Simulation summary

rutile TiO2 [P42/mnm], Y on Ti's site, charge 0, spin 1/2, about C1 symmetry, nucleus: Ti with 6 O at 1.83 to 2.11 Å, 2.11 Å from the atom with the most spin by r2SCAN on HSE06 geometries (remark: the sign means little, as η is near 1) → ⁴⁷Ti QCC -17.9 MHz